DFT results

* (110) RuNiAl$_2$ surface in P4/mmm, no. 123, film 6.3 angstroms in thickness: DFT (PBE) (remark: doubtful: it includes the strain energy of another functional's geometry) surface formation energy 1.90 J m⁻²
* (11-20) NaYF$_4$ surface in R-3m, no. 166, film 7.9 angstroms in thickness: rev-vdW-DF2 (remark: doubtful: it includes the strain energy of another functional's geometry) surface formation energy 0.58 J m⁻²
* V2Al5 in P4/mbm, (100) surface, 9.0 Å film: DFT (PBE) (remark: doubtful: it includes the strain energy of another functional's geometry) surface formation energy 2.00 J m⁻²
* (110) tetragonal WSi$_2$ surface in I4/mmm, no. 139, film 13.6 angstroms in thickness: DFT (r2SCAN) (remark: doubtful: it includes the strain energy of another functional's geometry) surface formation energy 2.40 J m⁻²
* rock-salt MnO in Fm-3m, (110) surface, 4.7 Å film: MACE-MPA-0 (machine-learned potential) (remark: not the ground state) surface formation energy 1.30 J m⁻²
* (110) Al$_2$CoCu surface in P4/mmm, no. 123, film 4.0 angstroms in thickness: DFT (PBE) (remark: doubtful: it includes the strain energy of another functional's geometry) surface formation energy 1.59 J m⁻²
* huebnerite WMnO4 (001) surface, 7.5 Å film: MACE-MPA-0 (machine-learned potential) surface formation energy 1.06 J m⁻²
* (001) MnAu$_2$ surface in I4/mmm, no. 139, film 13.0 angstroms in thickness: DFT (LDA) surface formation energy 2.15 J m⁻²
* (010) CaC$_2$-II surface, film 4.1 angstroms in thickness: DFT (r2SCAN) surface formation energy 0.87 J m⁻²
* (010) HfTaNbC$_3$ surface in Imm2, no. 44, film 6.7 angstroms in thickness: rev-vdW-DF2 (remark: doubtful: it includes the strain energy of another functional's geometry) surface formation energy 1.92 J m⁻²
* (001) Li$_4$NH surface in I4$_1$/a, no. 88, film 12.3 angstroms in thickness: rSCAN (remark: doubtful: it includes the strain energy of another functional's geometry) surface formation energy 0.88 J m⁻²
* NaMnP in P4/nmm, (100) surface, 5.6 Å film: SevenNet-l3i5 (machine-learned potential) surface formation energy 0.87 J m⁻²
* heazlewoodite (Ni$_3$S$_2$), (10-11) face, film 4.1 angstroms in thickness: PET-OMat-S (machine-learned potential) surface formation energy 0.77 J m⁻²
* (010) TaNbB$_2$ surface in Amm2, no. 38, film 9.8 angstroms in thickness: DFT (LDA) (remark: doubtful: it includes the strain energy of another functional's geometry) surface formation energy 4.59 J m⁻²
* (10-10) dhcp Pd surface in P6$_3$/mmc, no. 194, film 7.1 angstroms in thickness: EAM (force field) surface formation energy 1.27 J m⁻² [experimental value: Pd (fcc, Fm-3m): mean surface energy = 2.1 J/m²]
* (10-10) CoAg surface in R-3m, no. 166, film 4.7 angstroms in thickness: DFT (LDA) (remark: doubtful: it includes the strain energy of another functional's geometry) surface formation energy 1.64 J m⁻²
* (010) TaNbBi$_2$ surface in Imm2, no. 44, film 5.8 angstroms in thickness: DFT (LDA) (remark: doubtful: it includes the strain energy of another functional's geometry) surface formation energy 1.25 J m⁻²
* (001) Al$_2$SiO$_5$ surface in Cmcm, no. 63, film 13.6 angstroms in thickness: DFT (PBEsol) surface formation energy 1.57 J m⁻²
* (0001) Ti$_3$Ag surface in P6$_3$/mmc, no. 194, film 9.6 angstroms in thickness: PET-OMAD-S (machine-learned potential) surface formation energy 1.78 J m⁻²
* (110) zincblende AlN surface, film 6.2 angstroms in thickness: PET-OMAD-S (machine-learned potential) surface formation energy 2.34 J m⁻²
* (110) CoNiAl$_2$ surface in P4/mmm, no. 123, film 6.0 angstroms in thickness: DFT (PBEsol) surface formation energy 2.08 J m⁻²
* (11-20) Al$_2$CTe surface in R3m, no. 160, film 5.4 angstroms in thickness: r2SCAN+SOC (remark: doubtful: it includes the strain energy of another functional's geometry) surface formation energy 0.74 J m⁻²
* (11-20) KScO$_2$ surface in R-3m, no. 166, film 7.9 angstroms in thickness: DFT (LDA) surface formation energy 1.33 J m⁻²
* tetragonal BaO2 in I4/mmm, (001) surface, 3.4 Å film: DFT (PBEsol) surface formation energy 0.32 J m⁻²
* (010) InGaAlP$_3$ surface in Imm2, no. 44, film 8.0 angstroms in thickness: DFT (PBE) surface formation energy 0.71 J m⁻²
* FePtNi2 in Pmmm, (110) surface, 4.2 Å film: PET-OMat-S (machine-learned potential) surface formation energy 1.78 J m⁻²
* (110) Si$_3$C$_2$Ge surface in C222$_1$, no. 20, film 13.6 angstroms in thickness: PET-OMAD-S (machine-learned potential) surface formation energy 1.46 J m⁻²
* (110) NbMo surface in I4$_1$/amd, no. 141, film 6.7 angstroms in thickness: DFT (PBE) (remark: doubtful: it includes the strain energy of another functional's geometry) surface formation energy 2.67 J m⁻²
* (110) Zr$_2$TiN$_3$ surface in I4/mmm, no. 139, film 4.5 angstroms in thickness: DFT (PBE) surface formation energy 1.33 J m⁻²
* (001) monoclinic ZnWO$_4$ surface, film 12.3 angstroms in thickness: DFT (PBEsol) surface formation energy 1.13 J m⁻²
* (110) PdPt$_2$Ni surface in Pmmm, no. 47, film 8.9 angstroms in thickness: WC (remark: doubtful: it includes the strain energy of another functional's geometry) surface formation energy 1.84 J m⁻²
* (100) B$_3$NP$_2$ surface in Imm2, no. 44, film 9.0 angstroms in thickness: DFT (r2SCAN) surface formation energy 1.14 J m⁻²